DFT results

Fr2SeBr4 in I4/mmm
functional: r²SCAN+rVV10
m_n* parallel to the (001) plane: 0.52 m_e

tetragonal Hf3MgMn2 in P4/mmm
functional: DFT (r2SCAN)
average Bader charge of Hf: 0.68 e
average Bader charge of Mn: -1.45 e

monoclinic BBaNaS3 in C2/m
functional: DFT (r2SCAN)
mean Bader atomic volume of sodium: 8.9 Å3
mean Bader atomic volume of barium: 27.5 Å3
mean Bader atomic volume of boron: 4.5 Å3
mean Bader atomic volume of sulfur: 32.5 Å3

tetragonal Ge3Ir4MnY2 in P-4m2
functional: DFT (r2SCAN)
largest sphere-integrated spin magnetisation: 3.53 μB

Sr2AgO2Cl in R-3m
functional: r²SCAN shifted to the HSE06 gap
lowest photon energy with direct absorption coefficient α_dir ≥ 1 μm⁻¹: 4.43 eV
calculated energy difference ΔE (absorption onset minus band gap): 0.21 eV
lowest photon energy with direct absorption coefficient α_dir ≥ 10 μm⁻¹: 4.48 eV
direct optical absorption coefficient α at λ = 589 nm: 0.00 per μm
ideal solar cell efficiency η (thickness L = 0.5 μm, direct absorption): 0.0 %

LiNbAs2O7 in P1
functional: DFT (r2SCAN)
electron mass 22° off the [110] direction: 1.9 m_e
electron mass 17° off the [1−1−1] direction: 3.9 m_e
electron mass 22° off the [101] direction: 18 m_e

tetragonal AgAu3Ba2Sn4 in P-4m2
functional: DFT (r2SCAN)
reflectance (λ = 450 nm): 48 %
reflectance (λ = 550 nm): 45 %
reflectance (λ = 633 nm): 50 %
reflectance (λ = 650 nm): 52 %

orthorhombic ClLaO3Se in Pnma
functional: DFT (r2SCAN)
electric field gradient V_zz at La: -8.02 ×10²¹ V/m²
(V_xx − V_yy)/V_zz at the La site: 0.86
La NQCC (absolute value): 39.9 MHz
highest La NQR frequency: 7.88 MHz
electric field gradient V_zz at Se: -36.0 ×10²¹ V/m²
(V_xx − V_yy)/V_zz at the Se site: 0.16

FeAlO(PO4) in P21/c
functional: r²SCAN+U
paramagnetic Curie temperature θ_p: 0.83 K

rhombohedral Cs2O12ScW3 in R-3m
functional: DFT (r2SCAN)
calculated band gap including spin-orbit coupling: 0.00 eV

monoclinic KZnBr3·2H2O in P21/c
functional: DFT (r2SCAN)
effective mass of electrons: 0.41 m_e

MgTiPd in P4/nmm
functional: DFT (r2SCAN)
width of the photon-energy range with hyperbolic dispersion: 0.00 eV
average interband contribution to Im(ε) in the 800–2500 nm range: 31